beta-Ga2O3 in C2/m, no. 12, Li(Ga)–H(i), charge 0, at a 4-fold site of Ga, C1 symmetry, local vibrational mode: the highest of 2, mainly a stretch of O-H by r²SCAN (remark: a nearby empty level may soften the modes too much) -> anharmonic fundamental frequency in the independent-mode approximation 3489 1/cm, ν_anh(0→2) 6798 1/cm, anharmonic fundamental ν01 after H → D isotopic substitution 2573 1/cm, anharmonicity-corrected H/D isotopic wavenumber ratio 1.356, relative anharmonic correction to the harmonic frequency -4.7 %
hexagonal La2O3 in P-3m1, interstitial H next to interstitial H, charge 0, C2h symmetry, local vibrational mode: the highest of 4, mainly a stretch of H-H by r²SCAN -> anharmonic fundamental frequency in the independent-mode approximation 3965 1/cm, ν_anh(0→2) 7660 1/cm, anharmonic v = 0 → 1 transition wavenumber on deuteration of both H sites 2860 1/cm, anharmonicity-corrected H/D isotopic wavenumber ratio 1.386, relative anharmonic correction to the harmonic frequency -6.2 %
argutite (GeO2), Al(Ge)–H(i), charge 0, C1 symmetry, local vibrational mode: the highest of 4, mainly a stretch of O-H by r²SCAN (remark: the neighbours' giving way would lower it by roughly 2%) -> anharmonic fundamental frequency in the independent-mode approximation 3157 1/cm, ν_anh(0→2) 6054 1/cm, anharmonic fundamental ν01 after H → D isotopic substitution 2346 1/cm, anharmonicity-corrected H/D isotopic wavenumber ratio 1.346, relative anharmonic correction to the harmonic frequency -6.9 %
α-SnO in P4/nmm, no. 129, H(i), charge +1, C1 but nearly Cs symmetry, local vibrational mode: the highest of 3, mainly a stretch of O-H by r²SCAN (remark: the structure may be metastable in r2SCAN; the neighbours' giving way would lower it by roughly 2%) -> anharmonic fundamental frequency in the independent-mode approximation 2984 1/cm, ν_anh(0→2) 5635 1/cm, anharmonic fundamental ν01 after H → D isotopic substitution 2234 1/cm, anharmonicity-corrected H/D isotopic wavenumber ratio 1.335, relative anharmonic correction to the harmonic frequency -8.9 %